Computed values

compound & space group & theory & volume [Å^3/atom] \\
\hline
VPaO5 & C2/c, #15 & r2SCAN & 17 \\